{"formula": "AlCuTe₄Zn₂", "sg": "#82", "xc": "r²SCAN+rVV10", "heat of formation [eV/atom]": -0.47}
{"formula": "CsTlHg2S4", "sg": "I222", "xc": "HSE06", "heat of formation [eV/atom]": -0.50}
{"formula": "C₃Hf₄Sb", "sg": "#194", "xc": "r²SCAN+rVV10", "heat of formation [eV/atom]": -1.00}
{"formula": "CaMnGeO4", "sg": "Pnma", "xc": "r²SCAN+U", "heat of formation [eV/atom]": -2.46}
{"formula": "Cs₄O₇V₂", "sg": "#12", "xc": "r²SCAN+U", "heat of formation [eV/atom]": -2.39}
{"formula": "Ag₅Al₆", "sg": "#12", "xc": "r2SCAN", "heat of formation [eV/atom]": 0.01}
{"formula": "BaCrN2", "sg": "Cmce", "xc": "r2SCAN", "heat of formation [eV/atom]": -0.97}
{"formula": "Pt₃Zr₅", "sg": "#193", "xc": "r2SCAN", "heat of formation [eV/atom]": -0.91}
{"formula": "AsGaSZn", "sg": "#160", "xc": "r²SCANh", "heat of formation [eV/atom]": -0.71}
{"formula": "GaSbTi₆", "sg": "#38", "xc": "r2SCAN", "heat of formation [eV/atom]": -0.38}
{"formula": "Bi₂HgPb₂", "sg": "#139", "xc": "r²SCAN+rVV10", "heat of formation [eV/atom]": 0.12}
{"formula": "Y5BiTe4", "sg": "Immm", "xc": "r²SCAN+rVV10", "heat of formation [eV/atom]": -1.47}
{"formula": "CaCeO₈P₂", "sg": "#119", "xc": "r²SCAN+rVV10", "heat of formation [eV/atom]": -3.12}
{"formula": "Cd2SeS", "sg": "I-42d", "xc": "HSE06", "heat of formation [eV/atom]": -0.76}
{"formula": "Cu₃Se₄Si", "sg": "#121", "xc": "r2SCAN", "heat of formation [eV/atom]": -0.36}
{"formula": "Pb3ZrTi2O9", "sg": "Pmm2", "xc": "r2SCAN", "heat of formation [eV/atom]": -2.59}
{"formula": "half-Heusler BiPtY", "xc": "r²SCAN+rVV10", "heat of formation [eV/atom]": -1.16}
{"formula": "Be₂LiPt₃", "sg": "#123", "xc": "r2SCAN", "heat of formation [eV/atom]": -0.75}
{"formula": "FeSn₄", "sg": "#123", "case": "treated as non-magnetic", "xc": "r2SCAN", "heat of formation [eV/atom]": 0.22}
{"formula": "La₂MoO₆", "sg": "#142", "xc": "r2SCAN", "heat of formation [eV/atom]": -3.18}
{"formula": "InS₄Sn₂", "sg": "#65", "xc": "r²SCAN+rVV10", "heat of formation [eV/atom]": -0.56}
{"formula": "Ge₂Pt", "sg": "#58", "xc": "PBEsol", "heat of formation [eV/atom]": -0.38}
{"formula": "O₂V", "sg": "#5", "xc": "r²SCAN+U", "heat of formation [eV/atom]": -2.46, "measured": "O2V (P21/c): formation enthalpy -716.1 kJ/mol (298 K)"}
{"formula": "AgAlMg₂S₄", "sg": "#31", "xc": "r²SCAN+rVV10", "heat of formation [eV/atom]": -1.28}